DFT results

CO on AlN(0001) terminated by a 3:1 mix of OH and H$_{2}$O on the top Al atoms, undissociated, 1.00 molecules/nm² by HSE06-D3//r2SCAN+rVV10 (remark: not checked against measurements; the slab has an unscreened polarization field; the surface is metastable, as it has a lower form) -> adsorption energy (negative if bound) -0.18 eV